Computed values

compound & symmetry & system & theory & result \\
\hline
trigonal CdHg₃Zn₄S₈ & P3m1 & - & SevenNet-0 (machine-learned potential) & elastic stiffness c44 15.38 GPa; Poisson's ratio (Hill) 0.352; aggregate compressional wave velocity V_P 3.865 km/s; polycrystalline shear wave velocity 1.847 km/s; Debye temperature from elastic constants 216.3 K \\
anti-NiAs-type niobium mononitride & - & at p = 1.5 GPa & WC & N(E) within ~0.2 eV of E_F 0.318 states/eV per atom; Fermi-surface average of v_F 4.256 10⁵ m/s \\
Hf4S5Te3 & P3m1 & - & rev-vdW-DF2 & N(E) within ~0.4 eV of E_F 0.280 states/eV per atom \\
Y2CuZn4Ga3 & P-4m2 & +1% biaxial strain in the (100) plane & r2SCAN+SOC & N(E) within ~0.2 eV of E_F 0.321 states/eV per atom; E_strain 2.027 meV atom⁻¹; direction-averaged in-plane stress σ_ip (positive for tension) 1.786 GPa \\
TaPtTe4 & P2/m & - & DFT-r2SCAN & calculated bandgap energy 0.00 eV \\
tetragonal Rb₂KNbO₄ & I-42m & - & SevenNet-0+D3(BJ) (machine-learned potential) & formation energy from the elements -2.18 eV atom⁻¹ \\
monoclinic Zr₄CoPt₃Ge₄ & Pm & - & DFT-r2SCAN & average distance from the Co site to its 12 nearest neighbors 2.816 Å \\
triclinic C₁₆H₁₀ZnN₄O₂ & P-1 & at p = 2 GPa & HSE06+D3(BJ) & calculated bandgap energy 3.26 eV \\